First-principles data

GGA-PBE predicts that the (001) face of gamma-F2Sn (6.1 Å film) has an electron affinity of 2.46 eV. DFT-LDA predicts that the (10-10) face of FePd (space group P6_3/mmc, #194) (9.3 Å film) has a net moment of 1.61 μB/atom. TPSS predicts that the (11-20) face of CuPt-ordered AsGa2P (space group R3m, #160) (11.8 Å film) has an electron affinity of 4.04 eV. GGA-PBEsol predicts that V(Ag)^{0} in AgAl2Co (space group P4/mmm, #123) (32-atom cell) has a mean outward shift of the defect site's first shell of neighbours of -0.042 Å and a largest shift of a host atom of 0.059 Å.